Computed values

LAK on r²SCAN geometries predicts that a Ga atom (with a share of the trapped electrons; neighbours O at 1.88, 1.90 and 1.93 Å; nearest metal In at 2.69 Å; 1.7 Å from the defect) at an O vacancy holding one H (charge -1; as H on metal; the missing O was bonded to 1 In and 2 Ga; nearest metals Ga at 1.7 Å, Ga at 1.9 Å, In at 2.0 Å, In at 3.2 Å and Ga at 3.2 Å) in amorphous oxide of In and Ga in the atomic ratio 3:1 (remark: such values missed their lab check; a learned potential made the glass; it may ionize in a larger cell; metals trap two of the electrons, and in HSE06 such forms are almost never as stable as charge +1) has a ⁷¹Ga quadrupole coupling C_Q (eQV_zz/h) of -23.3 MHz and a η (EFG) of 0.41.